Compound & Space group & System & Functional & Rigid-body separation energy E_sep at a crack opening of 0.25 Å [J/m^2] & Rigid-body separation energy E_sep at a crack opening of 0.45 Å [J/m^2] & Rigid-body separation energy E_sep at a crack opening of 0.57 Å [J/m^2] & Rigid-body separation energy E_sep at a crack opening of 0.65 Å [J/m^2] & Rigid-body separation energy E_sep at a crack opening of 0.9 Å [J/m^2] & Rigid-body separation energy E_sep at a crack opening of 1.4 Å [J/m^2] \\
\hline
MoSi₂ & I4/mmm & cleavage fracture on a (001) plane decorated with Sc_Mo substitutional defects, C11b structure with 2.44 Sc atoms per nm² (equivalently 1 per 4 2D primitive cells), neutral cell, separation between planes 1.33 Å apart, both cleavage faces terminated by Si & DFT (r2SCAN) & 0.360 & 0.940 & 1.326 & 1.585 & 2.355 & 3.485 \\